Computed values

formula & symmetry & system & method & remark & result & expt. \\
\hline
Pb2S3SeSn2 & R-3m & -4.5% uniaxial strain along [0001] & MACE-MPA-0 (machine-learned potential) & without LO-TO splitting & highest optical phonon frequency at Γ 236 cm-1 & - \\
ordered Ba0.5Sr0.5O2 & Pmmm & 1 + 1 superlattice & DD-r²SCANH & - & calculated E_gap 5.48 eV & - \\
CaSbSr & I4/mmm & - & r²SCANh & - & calculated direct gap Eg,dir 0.804 eV & - \\
CuZn3 & I4/mmm & - & r2SCAN & - & ρλ perpendicular to the c-axis 8.672 10⁻¹⁶ Ω m²; ρ × λ parallel to the c axis 9.035 10⁻¹⁶ Ω m² & - \\
ordered SrSe0.8Te0.2 & Immm & - & HSE06 & - & calculated direct gap Eg,dir 2.957 eV; directionally averaged hole effective mass (harmonic mean) 0.467 m₀; Voigt–Reuss–Hill shear modulus 27.15 GPa; aggregate Young's modulus Y (VRH) 66.83 GPa; Poisson's ratio (Hill) 0.231; longitudinal sound velocity vl (polycrystalline) 4.128 km/s & - \\
FeGaRh2 & P4/mmm & - & r²SCAN+rVV10 & - & atomic volume 13.3 Å^3/atom & - \\
SnPb3SeTe3 & R3m & - & r²SCAN+rVV10 & - & atomic volume 32.2 Å^3/atom & - \\
TiTaRu2 & Cmcm & - & PBEsol & - & Voigt–Reuss–Hill shear modulus 80.02 GPa; aggregate Young's modulus Y (VRH) 217.2 GPa; Poisson's ratio (Hill) 0.357; longitudinal sound velocity vl (polycrystalline) 5.463 km/s; transverse elastic wave velocity in the polycrystal 2.575 km/s; ΘD (elastic) 351.2 K & - \\
CdI4Li2 & P-42m & -1.2% biaxial strain in the (001) plane & SevenNet-0 (machine-learned potential) & - & atomic volume 38.2 Å^3/atom & - \\
BiCa2Sb2 & Immm & -2.4% biaxial strain in the (100) plane & HSE06 & - & wavenumber of the lowest-lying optical phonon at the Brillouin zone centre (negative if imaginary) 51.61 cm-1 & - \\
ordered AlP0.4Sb0.6 & Imm2 & - & PET-MAD-S 1.6 (machine-learned potential) & - & ΘD (elastic) 345.4 K & - \\
Fr3CsPt2H4 & Amm2 & +3% biaxial strain in the (100) plane, other dimensions held & PBEsol & - & calculated direct gap Eg,dir 1.265 eV & - \\
LaPt2Si & R-3m & - & BLYP+SOC & - & density of states within about 0.2 eV of the Fermi energy 0.462 states/eV per atom; ⟨vF⟩ 5.547 10⁵ m/s & - \\
As2In3N & Cmc21 & - & BEEF-vdW & - & atomic volume 24.6 Å^3/atom & - \\
α-TeO2 & P41212 & - & r²SCAN+D3(BJ)-ATM & doubtful: it includes the strain energy of another functional's geometry & formation energy per atom -1.09 eV/atom & formation enthalpy = -1.123 eV/atom (298 K) \\
Cd3S2Se4Zn3 & P3m1 & -0.8% uniaxial strain along [1-100] & PBEsol & - & wavenumber of the lowest-lying optical phonon at the Brillouin zone centre (negative if imaginary) 24.45 cm-1 & - \\
gamma-CuTi & - & +1.5% shear strain between [100] and [001] & HISS & - & wavenumber of the lowest-lying optical phonon at the Brillouin zone centre (negative if imaginary) 187.3 cm-1 & - \\
AlN2Nb2V & Imm2 & - & PBEsol & - & transverse elastic wave velocity in the polycrystal 3.762 km/s; ΘD (elastic) 542.3 K & - \\
Pd3W & I4/mmm & +2% uniaxial strain along [110] & r2SCAN & - & atomic volume 14.9 Å^3/atom & - \\
IrRh7 & Fm-3m & - & r²SCAN+rVV10 & - & density of states within about 0.2 eV of the Fermi energy 1.244 states/eV per atom & - \\
Cd2Mg2SSe2Te & Amm2 & - & PET-MAD-S 1.6 (machine-learned potential) & - & K0 46 GPa & - \\
chalcopyrite cadmium tin phosphide & - & - & r2SCAN & without LO-TO splitting & highest optical phonon frequency at Γ 345 cm-1 & - \\
Ag4Te4Ti & I-42m & -1.5% biaxial strain in the (110) plane & r2SCAN & - & calculated E_gap 1.10 eV & - \\
O4PtTe & I-4 & - & TM & - & atomic volume 14.4 Å^3/atom & - \\